The (10-10) surface of Y2IrGa3 [P63/mmc] (9.4 Å film) was studied in DFT (r2SCAN), where its surface energy per unit area equals 1.18 J/m2.